{"compound": "ordered Sn0.5Ge0.5Te", "space_group": "Pm", "method": "PBEsol", "volume [Å3/atom]": 29}
{"compound": "NiCu2", "space_group": "Immm", "method": "PBE", "remark": "doubtful", "electronic density of states near the Fermi level (within about 0.2 eV) [states/eV per atom]": 0.552}
{"compound": "InAlAsBi", "space_group": "Pm", "system": "neutral As self-interstitial (As(i)), 32-atom cell, from the pure elements", "method": "LDA", "remark": "doubtful: it includes the strain energy of another functional's geometry", "E_form [eV]": 1.2}
{"compound": "B2NP", "space_group": "R3m", "system": "(11-20) surface plane, 10.1 Å film", "method": "r2SCAN", "ionization potential (IP) [eV]": 4.9}